Computed values

| formula | space group | case | method | remark | result |
|---|---|---|---|---|---|
| hexagonal wurtzite Al₀.₇₅Sc₀.₂₅N having Zn on 6.25% of its cation sites and compensating vacancies on 2.08% of its N sites | - | stress-free, Al₃₃Sc₁₂Zn₃N₄₇ SQS supercell, one configuration, monodomain | r²SCAN+rVV10 | this method missed its lab check | piezoelectric coefficient d33 13.7 pm/V; piezoelectric coefficient d31 -5.1 pm/V; piezoelectric coefficient d15 -3.2 pm/V; d33,f (clamped film, along c) 8.51 pm/V |
| isolated neutral Cd–Re diatomic system | - | head-on impact, CM-frame energies, lowest electronic state obtained | scalar-relativistic MP2 | not checked against measurements; lacks spin-orbit coupling, which matters here | r_min(E = 3 eV) 2.152 Å; r_min(E = 10 eV) 1.839 Å; r_min(E = 30 eV) 1.542 Å; r_min(E = 100 eV) 1.230 Å |
| monoclinic Hf₀.₅Zr₀.₅O₂, space group P21/c, doped with manganese (3.12% of cation sites) and containing 1.56% compensating oxygen vacancies | - | fully relaxed, single Zr₁₆Hf₁₅MnO₆₃ SQS | r2SCAN | - | mean strain-clamped static permittivity, electronic plus ionic 18.7; smallest principal value of ε_r^S (static) 15.7; intermediate principal value of the clamped static dielectric tensor 19.5; ε_max^S (static, largest principal value) 20.9 |
| Be-doped InAs (F-43m, 6.25% of In sites substituted, 1.1×10²¹ cm⁻³) | - | neutral dopants in a periodic supercell, lattice constants fixed at the undoped r2SCAN+rVV10 values, without SOC | HSE06 on r²SCAN geometries | not checked against measurements | E_V − E_F (undoped host with the same number of holes in jellium) 0.299 eV |
| Al | Fm-3m | vanadium (V, which isn't a vacancy) on Al's site | r2SCAN | - | solute local moment 1.7 μ_B; defect-induced magnetic moment change ΔM 2.1 μ_B |
| an O vacancy in amorphous In-Ga-Zn oxide (In:Ga:Zn = 1:1:4) | - | 156-atom sample no. 3 | HISS + transition-state theory with r²SCAN prefactors | a learned potential made the glass; not checked against measurements; the highest saddle's energy is only estimated | diffusion activation energy of the defect (charge state +2, 100–400 °C) 1.65 eV; log10 of the Arrhenius prefactor of the diffusivity in cm²/s for charge +2 between 100 and 400 °C -1.3 |
| hexagonal elemental ruthenium | P6₃/mmc | biaxial tension, ε_xx = ε_yy, σ_zz = 0, z ⊥ (101̄0) | r2SCAN | past the first instability in r2SCAN | in-plane Cauchy stress (σ_1 + σ_2)/2 under 6% biaxial strain 31.6 GPa; in-plane Cauchy stress (σ_1 + σ_2)/2 under 8% biaxial strain 37.7 GPa; in-plane Cauchy stress (σ_1 + σ_2)/2 under 10% biaxial strain 41.8 GPa; in-plane Cauchy stress (σ_1 + σ_2)/2 under 12% biaxial strain 44.3 GPa; in-plane Cauchy stress (σ_1 + σ_2)/2 under 13% biaxial strain 44.7 GPa; in-plane Cauchy stress (σ_1 + σ_2)/2 under 14% biaxial strain 44.3 GPa |
| Al(CH₃)Cl₂ adsorbed on Al-terminated γ-TiAl(110) | - | - | optB88-vdW//rev-vdW-DF2 | the same calculation in rev-vdW-DF2 missed its lab check on binding energies | Gibbs free energy change on adsorption (harmonic) at 200 °C and 10 Pa -0.42 eV; Gibbs free energy change on adsorption (harmonic) at 300 °C and 10 Pa -0.15 eV; Gibbs free energy change on adsorption (harmonic) at 400 °C and 10 Pa 0.11 eV |